DFT results

When Sr<sub>4</sub>PtO<sub>6</sub> in No. 167 (element: Sr) is calculated with r²SCAN, harmonic, the root-mean-square displacement of Sr along one axis at 298 K by r2SCAN is 0.08 Å.